Computed values

Formula & Symmetry & System & Functional & Result \\
\hline
2H-WS2 & P63/mmc & interstitial Co & r²SCAN+rVV10 & nearest-neighbour distance d_NN of Co (neighbour: S), charge +1 2.13 Å; nearest-neighbour distance d_NN of Co (neighbour: S), charge 0 2.10 Å \\
zinc-blende CdS & F-43m & Co on Cd's site & DFT-r2SCAN & nearest-neighbour distance d_NN of Co (neighbour: S), charge +1 2.28 Å; off-center distance of the Co dopant, charge state +1 0.02 Å; nearest-neighbour distance d_NN of Co (neighbour: S), charge 0 2.34 Å; off-center distance of the Co dopant, charge state 0 0.03 Å \\